First-principles data

compound & symmetry & case & method & enthalpy of formation [eV atom⁻¹] \\
\hline
BaCo2RuO5 & Cm & - & r²SCAN+U & -1.69 \\
Mg9Au10Sc9Si8S36 & P1 & no spin & r²SCAN+rVV10 & -1.26 \\
GaGeF7 & P2_1/c & ISPIN = 1 & r²SCAN+U+rVV10 & -2.70 \\
Cu8Bi & I4/mmm & - & r²SCAN & 0.16 \\
SrNiF6 & P2/c & ISPIN = 1 & r²SCAN & -2.72 \\
Cu3TiO4 & C2/m & - & r²SCAN+U & -1.64 \\
YThMn4Ge4 & P4/mmm & - & r²SCAN & -0.59 \\
SrMoSiO6 & P-1 & - & r²SCAN & -2.78 \\
CrRuO5 & P4/n & - & r²SCAN+rVV10 & -1.49 \\
ZrTi2C & R-3m & - & r²SCAN & -0.53 \\
Ag3GaSnO5 & P-1 & - & r²SCAN+rVV10 & -1.19 \\
Cu2Ni7O12 & C2/m & - & r²SCAN+U & -0.95 \\
BaTi4Cu2 & P4/mmm & - & r²SCAN & -0.07 \\
Ag2ZnSb & P2/m & - & r²SCAN+rVV10 & 0.00 \\
ScCoPdSn & P4/nmm & - & PBEsol & -0.67 \\
Cr2GeO5 & Cc & - & r²SCAN+U & -2.16 \\
MoPNSe3 & Pmma & - & r²SCAN+rVV10 & -0.18 \\
La2CuAlO6 & R32 & - & r²SCAN+U & -2.97 \\
Ni9Cu3Ge10Si2 & Pm & - & r²SCAN+rVV10 & -0.19 \\
P4Se2S8 & I41/amd & - & r²SCAN & -0.18 \\
Ni2CuSi2 & Cmcm & - & r²SCAN & -0.30 \\
TaFeAl2 & Pnma & - & r²SCAN & -0.33 \\
Cu2ZnO2 & P2_12_12 & - & r²SCAN & -0.90 \\
Ba4Fe6O13 & I-43m & - & r²SCAN+U & -2.18 \\